{"compound": "ZnS2C2O6F6", "space_group": "R-3", "system": "sheet, 2 layers", "method": "LDA", "E_vac − E_CBM [eV]": 2.18}
{"compound": "TiMn2S6", "space_group": "C2/m", "system": "sheet, 2 layers", "method": "HSE", "remark": "doubtful: this k-mesh is coarse for a metal", "VBM depth below vacuum [eV]": 6.00}
{"compound": "L12 TiRh₃", "system": "point defect Cu_Rh, substitution level 1/24", "method": "GGA-PBEsol", "density of electronic states g(E) within roughly 0.4 eV on either side of the Fermi level [states/eV per atom]": 0.865}
{"compound": "AgTeO₃", "space_group": "P2₁/m, #11", "system": "point defect Bi_Te (6-fold site), substitution level 1/8", "method": "r²SCAN", "lattice parameter a [Å]": 5.526, "unit-cell parameter b [Å]": 7.513, "c lattice constant [Å]": 6.899, "mean distance between the dopant and its 6 nearest neighbours [Å]": 2.115, "lattice volume change on a per-atom basis [%]": 0.837}